We ran r2SCAN ΔSCF on r2SCAN+rVV10 geometries on a surface Ti atom (bonded to 5 O and H; 0.8 Å below the adsorbate-free surface's top heavy atom) beside intact adsorbed SiH3(NiPr2) on clean (101) face of TiO<sub>2</sub> in the anatase structure (coverage = 0.86/nm2) (remark: its lab check passed, but had no case like this; its calibration, in a metal, may not carry over; less sure, as electrons probably drifted into a level that the hole pulls down; less sure for a transition metal in a compound) and found that its Ti 2p3/2 core ionization energy (relative to the vacuum level of the surface with no adsorbate, calibrated using one experimental peak) is 463.19 eV.